Crystal; Symmetry; Case; Method; Bulk modulus B [GPa]
SnGeSi4; I-4m2; 1 + 1 superlattice; vdW-DF; 61
ordered Sc0.25Al0.25In0.5N; #10; superlattice period 1 + 1; PET-OMat-S (machine-learned potential); 180
Tl2AuAgO4; #187; -; SevenNet-0 (machine-learned potential); 88
Cu2NiCo; #99; -; PET-OMat-S (machine-learned potential); 166
NiCuPt4Fe2; #51; superlattice period 2 + 2; EAM (force field); 208
BiAgBa; #194; -; DFT (r2SCAN); 38
Ga3Al3As2Sb4; #7; superlattice period 2 + 2; PET-OMat-S (machine-learned potential); 50
Ag2YInTe4; P2221; 2 + 2 superlattice; PET-OMat-S (machine-learned potential); 35